Simulation summary

Within transition-state theory on r2SCAN+rVV10, the reaction O-H* + HfCp(NMe2)3 → O-Hf(C5H5)(NMe2)2* + HNMe2 (HfCp(NMe2)3 = (cyclopentadienyl)tris(dimethylamido)hafnium) on (101) surface of α-cristobalite SiO<sub>2</sub> with 4.9 single Si-OH groups per nm² (lateral cell area 1.63 nm², under 10 Pa of gas) (remark: this method missed its lab check on sticking probabilities; a lower path may exist) is found to have an Arrhenius E<sub>a</sub> of the reaction from the adsorbed state at 250 °C of 0.06 eV, a log10 of the rate constant from the adsorbed state in s⁻¹ at 250 °C of 12.2, a log10 of the rate constant of the reverse reaction in s⁻¹ at 250 °C of 4.6 and a log10 of the fraction of impinging molecules that react at 250 °C of 0.0.